First-principles data

Within r2SCAN+rVV10, C14H8ClCuN5O4 (Cc) is found to have a NN C–H separation of 1.08 Å, a NN C–N separation of 1.16 Å, a C–C nearest-neighbor distance of 1.36 Å, a NN O–Cl separation of 1.45 Å and a NN Cu–N separation of 1.91 Å.